Simulation summary

Task: estimate the r²SCAN result for YCoB4 (I4/mmm).
Answer: ρλ along the worst axis 45.5 ×10⁻¹⁶ Ω m²

Q: What does HSE give for CaV$_{4}$O$_{8}$ (C2/m)?
A: The theoretical lowest direct bandgap is 0.74 eV.

Task: estimate the r²SCAN result for Mg$_{3}$Pd$_{2}$Ga (P4/mmm).
Answer: λ$_{dip}$ (reflectance) 670 nm and reflectivity at the bottom of the spectral dip 71 %

Q: What does r2SCAN+rVV10 give for C8H8N4O2S (Cc)?
A: The dE_g/dP is -236 meV/GPa, the theoretical volume deformation potential of the band gap a$_{V}$ is 1.64 eV, the theoretical hydrostatic deformation potential of the lowest direct gap (dE/d ln V) is 1.72 eV and the bulk modulus of elasticity is 6.9 GPa.

Task: estimate the r2SCAN with spin–orbit coupling result for rhombohedral BaBiO3 (R-3).
Answer: valence-band spin splitting 0.00 meV, spin-splitting parameter α of the valence band 0.00 eV Å, conduction-band spin splitting Δ$_{c}$ 0.00 meV and spin-splitting coefficient α$_{CB}$ 0.00 eV Å

Q: What does r2SCAN+U give for Ca$_{6}$Co$_{3}$FeO$_{12}$ (C2)?
A: The separation of the two highest valence bands in the VBM spin channel is 0.04 eV.

Q: What does r²SCAN give for Sc$_{2}$InAl (Pmmm)?
A: The abs(C$_{Q}$) for In is 233 MHz, the highest nuclear quadrupole resonance frequency of indium is 38.4 MHz, the V$_{zz}$ at the Al nucleus is -2.62 ×10²¹ V/m², the (V$_{xx}$ − V$_{yy}$)/V$_{zz}$ at the Al site is 0.28, the abs(C$_{Q}$) for Al is 9.29 MHz and the highest nuclear quadrupole resonance frequency of aluminum is 2.74 MHz.

Task: estimate the r²SCAN result for Y$_{3}$CrAl$_{3}$Ge$_{2}$ (P-62m).
Answer: compression modulus 87 GPa

Task: estimate the r²SCAN result for Ti$_{4}$Ir$_{7}$Si$_{6}$ (Im-3m).
Answer: ε$_{2}$ at 0.5 eV excluding the intraband (Drude) term 2.2, ε$_{2}$ at 0.75 eV excluding the intraband (Drude) term 2.3, ε$_{2}$ at 1 eV excluding the intraband (Drude) term 12, ε$_{2}$ at 1.25 eV excluding the intraband (Drude) term 27, ε$_{2}$ at 1.5 eV excluding the intraband (Drude) term 15 and ε$_{2}$ at 2 eV excluding the intraband (Drude) term 28

Q: What does r2SCAN shifted to the HSE06 gap give for NaY(SeO$_{3}$)$_{2}$ (Pna2$_{1}$)?
A: The refractive index at 589 nm for light polarized along a is 1.78, the b-axis refractive index at 589 nm is 1.84 and the refractive index for 589 nm light polarised parallel to the c-axis is 1.90.

Task: estimate the r²SCAN result for caesium hexafluoroantimonate (CsSbF$_{6}$) (R-3m).
Answer: Bader partial charge averaged over Cs sites 0.97 e, Bader partial charge averaged over Sb sites 3.40 e and Bader partial charge averaged over F sites -0.73 e

Q: What does r2SCAN+rVV10 shifted to the HSE06 gap give for Ag$_{2}$CdSnSeS$_{3}$ (Cm)?
A: The theoretical optical absorption onset relative to E$_{g}$ is 0.06 eV, the photon energy at which the direct absorption coefficient reaches 10 μm⁻¹ is 2.41 eV, the absorption coefficient at 589 nm from direct transitions is 7.4 per μm and the ideal solar conversion efficiency of a 0.5 micron thick PV cell without phonon-assisted absorption is 31.0 %.